First-principles data

- rhombohedral BaNiF6 (barium hexafluoronickelate(IV)) in R-3m, +2% axial strain along [1-100] at fixed cross-section: vdW-DF3-opt2 theoretical direct band gap 1.339 eV